Formula & Symmetry & System & Method & Remark & Result \\
\hline
O vacancy near the interface of an amorphous HfO$_{2}$ layer on a MoS$_{2}$ monolayer & - & 2.1 Å into the amorphous HfO2 from interface 1, total charge +2, reaction: H in the O vacancy + H on a nearby anion → the vacancy + H2 & HISS & one path at one site in one model; not checked against measurements & E$_{a}$ (forward) 0.75 eV; E$_{TS}$ − E$_{FS}$ 0.33 eV; energy difference between final and initial states, E$_{f}$ − E$_{i}$ 0.42 eV \\
the reaction CH3CH2I* → CH3CHI* + H* on Co(0001) & - & - & RPBE//rev-vdW-DF2 & the path may rise further; only an estimate, as no saddle converged; a reactant or product has no intact minimum; further bonds break past the saddle & forward activation barrier from the adsorbed reactant 0.05 eV; E$_{TS}$ − E(gas-phase reactant) -0.10 eV \\
third transition state in the aqueous cleavage of the Si-O bond of SiF3-OTi(OH)3 (a cluster model of a silicate of Ti) by HF2⁻ & - & 3 further explicit waters, etchant at 1 mol/L, associative path; at this point: 3 H transfers & ωB97M-V/SMD//B3LYP-D4 & - & WBI of the Si–O bond to the leaving group 0.51; IAO atomic charge at the Si centre 1.97 e; q$_{IAO}$(leaving O) -0.81 e \\
ZrO$_{2}$ in the amorphous state & - & reaction Zr-O + HBr → Zr-Br + H-O of one molecule with one Zr-O bond, minimum over the sampled bonds of this type & PBE0-D3(BJ) on r2SCAN+rVV10 geometries & the same calculation in r2SCAN+rVV10 missed its lab check on reaction energies; a learned potential made the glass; the search is unsure in glasses with a metal; the attacked bond doesn't fully break & energy change on reaction, starting from the free gas and the gas-free glass (negative when favoured) -0.74 eV \\
zinc blende Zn$_{0.67}$Mg$_{0.33}$O doped with Sn on 4.17% of cation sites, charge-compensated by cation vacancies on 4.17% of cation sites & - & fully relaxed Zn$_{28}$Mg$_{16}$Sn$_{2}$O$_{48}$ supercell, one special quasi-random structure & HSE06 on r2SCAN+rVV10 geometries & not checked against measurements & energy relative to the wurtzite phase 61.9 meV per formula unit \\
luzonite Ga3AlAs4 & P-43m & interstitial Pt, an ordered alloy & HSE06 & a lower state may be missing; this method missed its lab check & highest stable charge state 1 e; lowest stable charge state q 0.00 e \\
bare Au(111) & - & ordered monolayer of the phosphonic acid C18H39O3P (R-PO(OH)2 → RPO3* + H2, R = octadecyl), 3.43 molecules per nm², 1 per cell & rev-vdW-DF2 & this kind of calculation missed its lab check; such tilts were far too large; without the herringbone reconstruction & chain tilt angle from the surface normal 50 ° \\
the gas-phase dissociation WF5(NiPr2) → WF5 + NiPr2 & - & - & B2GP-PLYP-D3(BJ)//ωB97X-D3(BJ) & not checked against measurements & bond dissociation energy at 0 K 3.33 eV \\
amorphous In-Ga-O with In:Ga = 1:5 & - & O atom (neighbours Ga at 1.88 Å (which has 4 O), Ga at 1.92 Å (5 O), Ga at 1.92 Å (5 O)), pristine, quenched model 4, 1 eV broadening, energies calibrated against the measured ZnO peak & r2SCAN with a full core hole & not checked against measurements; a learned potential made the glass & absolute height of the 1st of 3 peaks in the oxygen K-edge absorption spectrum 1.21 Mb; cross section at the 2nd of 3 maxima in the O K-edge NEXAFS 0.90 Mb; oxygen K-edge X-ray absorption cross section at peak 3 of 3 0.78 Mb \\
the aqueous cleavage of the Ti-O bond of TiF3-OTi(OH)3 (a cluster model of TiO2) by HF with H3O⁺ & - & 3 further explicit waters, etchant at 1 mol/L, its parts already together, a path on which the metal first binds the new group & r2SCAN-D4/SMD//B3LYP-D4 & this method missed its lab check; includes the metal's uptake of water; the metal may hold too few waters; forms with a further bridge, which can be much lower, were left out & G(reactant complex) − G(separated reactants) at 25 °C -56.8 kJ mol⁻¹; ΔG(separated reactants → intermediate) at 25 °C, with the bond still intact and a new ligand other than water on the metal -79.3 kJ mol⁻¹; Gibbs energy ΔG of the post-reactive complex relative to the reactants at infinite separation (25 °C) -64.9 kJ mol⁻¹ \\
otherwise clean Si(001)-2×1 with rebonded SB steps & - & reaction BH2* → BH* + H* (decomposition of an adsorbed fragment; the group's H moves to a surface Si atom that is three or more bonds from its site, and its B atom bonds to a surface Si atom that is two bonds from its site) at two neighbouring rebonded atoms at a step's foot (Si-BH2 and Si-H), 4.73 nm² cell & RPBE//r2SCAN+rVV10 & not checked against measurements; a bare dimer is flat rather than buckled in some state; its electronic state is in doubt; the steps were kept buckled, though a level form with spins is lower in some methods; the surface rearranged as it relaxed & reaction energy (negative = exothermic) -0.25 eV \\
elementary step *Al(CH$_{3}$CH(CH$_{2}$)CH$_{3}$)2Cl → *Al(CH$_{3}$CH(CH$_{2}$)CH$_{3}$)Cl + *CH$_{3}$CH(CH$_{2}$)CH$_{3}$ over the Al–Ru-terminated RuAl (110) facet & - & - & harmonic transition-state theory on rev-vdW-DF2 & this method missed its lab check on barriers & log10 k$_{fwd}$ (s⁻¹) at 200 °C 10.8; log10 k$_{fwd}$ (s⁻¹) at 300 °C 11.2; log10 k$_{fwd}$ (s⁻¹) at 400 °C 11.5; log10(k$_{rev}$/s⁻¹) at 300 °C, per site at unit coverages 8.0; log10 of the reactive uptake coefficient per gas-surface collision at T = 300 °C 0.0 \\